Simulation summary

ScYNa₂Se₄ (space group P2/m) / optPBE-vdW / G_VRH 27.86 GPa / isotropic Young's modulus in the Voigt–Reuss–Hill (VRH) scheme 68.60 GPa / Poisson's ratio (Voigt–Reuss–Hill average) 0.231 / longitudinal acoustic velocity (polycrystalline average) 4.373 km/s / polycrystalline shear wave velocity 2.587 km/s / θ_D from elastic constants 292.9 K
AuBa₂O₂Cl (space group R3̄m) / DFT (PBEsol) / G_VRH 14.15 GPa / isotropic Young's modulus in the Voigt–Reuss–Hill (VRH) scheme 38.58 GPa / C11 73.90 GPa / C12 43.00 GPa / C13 32.37 GPa
Zn₂Cd₂SSe₃ (space group P3m1) / Stillinger-Weber (force field) / G_VRH 33.60 GPa / isotropic Young's modulus in the Voigt–Reuss–Hill (VRH) scheme 85.77 GPa / C11 115.7 GPa / C12 42.87 GPa / C13 37.01 GPa / C33 110.7 GPa
In₄ZnCdO₈ (space group R3m) / DFT (PBEsol) / G_VRH 43.91 GPa / isotropic Young's modulus in the Voigt–Reuss–Hill (VRH) scheme 119.7 GPa / C11 229.9 GPa / C12 120.6 GPa / C13 104.1 GPa
BaAg2HfSe3S (space group P1) / PET-OMat-S+D3(BJ) (machine-learned potential) / G_VRH 12.21 GPa / isotropic Young's modulus in the Voigt–Reuss–Hill (VRH) scheme 32.91 GPa / highest Γ-point phonon frequency of the simulation cell 351.4 cm⁻¹ / excess enthalpy over a mechanical mixture of I222 BaAg₂HfSe₄ and I222 BaAg₂HfS₄ 2.227 meV per atom / Poisson's ratio (Voigt–Reuss–Hill average) 0.348 / longitudinal acoustic velocity (polycrystalline average) 2.904 km/s
MnFe3 (space group Pm-3n) / MEAM (force field) / G_VRH 78.22 GPa / isotropic Young's modulus in the Voigt–Reuss–Hill (VRH) scheme 199.5 GPa / C11 287.9 GPa / C12 78.14 GPa / C44 64.17 GPa / highest Γ-point phonon frequency of the simulation cell 371.1 cm⁻¹
MgCuInTe2S (space group Cm) / MACE-MPA-0 (machine-learned potential) / G_VRH 17.68 GPa / isotropic Young's modulus in the Voigt–Reuss–Hill (VRH) scheme 47.04 GPa / highest Γ-point phonon frequency of the simulation cell 274.1 cm⁻¹ / excess enthalpy over a mechanical mixture of Cm MgCuInTe₃ and Cm MgCuInS₃ 25.84 meV per atom / Poisson's ratio (Voigt–Reuss–Hill average) 0.331 / longitudinal acoustic velocity (polycrystalline average) 3.857 km/s
CoSrO₂ (space group P3₁21) / MACE-MPA-0 (machine-learned potential) / G_VRH 26.30 GPa / isotropic Young's modulus in the Voigt–Reuss–Hill (VRH) scheme 71.58 GPa / C11 128.8 GPa / C12 81.36 GPa / C13 62.22 GPa / C33 109.4 GPa
Al3NPAs (space group P3m1) / DFT (PBEsol) / G_VRH 38.16 GPa / isotropic Young's modulus in the Voigt–Reuss–Hill (VRH) scheme 100.9 GPa / C11 138.5 GPa / C12 71.82 GPa / C13 57.67 GPa / C33 207.3 GPa
LiInO2 (space group I-42d) / MACE-MPA-0 (machine-learned potential) / G_VRH 23.68 GPa / isotropic Young's modulus in the Voigt–Reuss–Hill (VRH) scheme 62.93 GPa / C11 68.00 GPa / C12 53.98 GPa / C13 55.76 GPa / C33 92.93 GPa
Au2CuSn (space group R3m) / SevenNet-0 (machine-learned potential) / G_VRH 4.65 GPa / isotropic Young's modulus in the Voigt–Reuss–Hill (VRH) scheme 13.72 GPa / C11 108.6 GPa / C12 95.01 GPa / C13 80.08 GPa / C33 90.53 GPa
SnNa₂K₂O₄ (space group C2/m) / SevenNet-l3i5+D3(BJ) (machine-learned potential) / G_VRH 31.84 GPa / isotropic Young's modulus in the Voigt–Reuss–Hill (VRH) scheme 78.77 GPa / Poisson's ratio (Voigt–Reuss–Hill average) 0.237 / longitudinal acoustic velocity (polycrystalline average) 5.110 km/s / polycrystalline shear wave velocity 3.000 km/s / θ_D from elastic constants 392.9 K